Calculated properties

Formula	Space group	System	Functional	Remark	Vacuum work function [eV]
NbMn4P2	No. 136	(0 0 1) slab, 5.4 Å slab	HSE	-	4.45
Ni5Al3	Pbam	(100) surface, 7.4 Å film	r2SCAN-L	-	4.40
CaMgZn2Al	I-4m2	(100) surface, 10.5 Å film	r²SCAN	-	3.63
CaNiSi2	-	slab model of the (11-20) surface, ≈8-Å-thick layer with the outermost Ca substituted by Ba, indices in the ordered crystal's lattice basis	GGA-PBEsol	-	2.87
ZrNbGa	I4/mmm	(100) surface, 9.6 Å film	r²SCAN	-	3.74
V2AuS4	No. 44	(1 1 0) slab, 15.3 Å slab	r²SCAN	-	4.96
CaHgSn	-	slab model of the (10-10) surface, ca. 8 Å thick, outermost mercury exchanged for gold	HISS+SOC	doubtful	4.66
WAu	No. 221	(1 1 0) slab, 9.0 Å slab	r²SCAN	-	5.04